DFT results

We ran r²SCAN on Ni47Ge16P (I4/mmm, no. 139) and found that its energy of formation is -0.23 eV per atom.
We ran HSE06+D3 on CdGa4As4S (R3m, no. 160) and found that its energy of formation is -0.48 eV per atom.
When PbGeS3 (P21/c) is calculated with r2SCAN+rVV10, the energy of formation is -0.55 eV per atom.
We ran r²SCAN on ordered PbHf0.5Zr0.5O3 (Cm, no. 8) and found that its energy of formation is -2.73 eV per atom.
When stannite-type Cu2CdGeTe4 is calculated with r2SCAN+rVV10, the energy of formation is -0.20 eV per atom.
We ran HSE06 on ZnSn2O5 (Cmcm, no. 63) and found that its energy of formation is -1.58 eV per atom.
We ran r²SCAN on YbCu4Ga8 (I4/mmm, no. 139) and found that its energy of formation is -0.21 eV per atom.
When Sr2NiCu (P63/mmc) is calculated with r2SCAN+rVV10, the energy of formation is -0.01 eV per atom.
When Ti4MoCo (P3m1, no. 156) is calculated with r²SCAN, the energy of formation is -0.10 eV per atom.
When CaZr(SO4)3 (R3c, no. 161) is calculated with HSE06, the energy of formation is -2.11 eV per atom.
When rock salt RaO (no spin) is calculated with HSE06, the energy of formation is -2.30 eV per atom.
When Y4BSe3 (R-3m, no. 166) is calculated with r²SCAN, the energy of formation is -1.60 eV per atom.
We ran HSE06 on Ag2CdSiS4 (Pc, no. 7) and found that its energy of formation is -0.58 eV per atom.
When ZrZnAl2 (P4/mmm, no. 123) is calculated with r2SCAN+rVV10, the energy of formation is -0.52 eV per atom.
When Ag2CdS2 (P2_1/c, no. 14) is calculated with r2SCAN+rVV10, the energy of formation is -0.29 eV per atom.
When CsKSn2O3 (R-3m, no. 166) is calculated with HSE06+D3, the energy of formation is -1.50 eV per atom.
We ran r²SCAN on MgHfN2 (I4_1/amd, no. 141) and found that its energy of formation is -1.68 eV per atom.
We ran r2SCANh on HfSn15S32 (R-3m, no. 166) and found that its energy of formation is -0.56 eV per atom.
We ran r²SCAN on NaLaTe2 (P2_1/m, no. 11) and found that its energy of formation is -1.57 eV per atom.
When Co2Ir (P6_3/mmc, no. 194) is calculated with r²SCAN, the energy of formation is 0.04 eV per atom.
We ran r²SCAN on ScZr9Al2 (P4/mmm, no. 123) and found that its energy of formation is -0.17 eV per atom.
Experimentally, MgGeO3 (phase not stated) has a formation enthalpy of -1208.3 kJ/mol (298 K). We ran PBE0 on ilmenite-type MgGeO3 and found that its energy of formation is -2.21 eV per atom.
When calcite-type FeBO3 (R-3c, no. 167) is calculated with r²SCAN, the energy of formation is -2.12 eV per atom.
When La2NiSb2 (P6_3/mmc, no. 194) is calculated with GGA-PBEsol, the energy of formation is -1.02 eV per atom.
When Ca3Pt4Al7 (I4/mmm, no. 139) is calculated with r²SCAN, the energy of formation is -0.76 eV per atom.
When Ca8Pt7SiF48 (R-3, no. 148) is calculated with r2SCAN0, the energy of formation is -2.83 eV per atom.
We ran HSE06 on Y4Zr3O12 (P-1, no. 2) and found that its energy of formation is -3.70 eV per atom.
When La11In8Ga12HfO48 (F222, no. 22) (no spin) is calculated with r2SCANh, the energy of formation is -2.70 eV per atom.
When NaZn2F6 (P-31m, no. 162) is calculated with r²SCAN, the energy of formation is -2.39 eV per atom.
Measurements on Fe2Al5 (Cmcm) find a formation enthalpy of -178 kJ/mol (298 K, reaction of elemental powders, possibly incomplete, DSC reaction synthesis). We ran r²SCAN on Fe2Al5 (C2/m, no. 12) and found that its energy of formation is -0.17 eV per atom.
We ran r²SCAN on MnNi2 (Immm, no. 71) and found that its energy of formation is -0.13 eV per atom.
When tetragonal perovskite SrSnO3 is calculated with HSE06, the energy of formation is -2.27 eV per atom.